At the SevenNet-l3i5+D3(BJ) (machine-learned potential) level, Ba$_2$AlNbO$_6$ (barium aluminum niobate) in Fm$\bar{3}$m shows a formation energy of -3.0 eV/atom.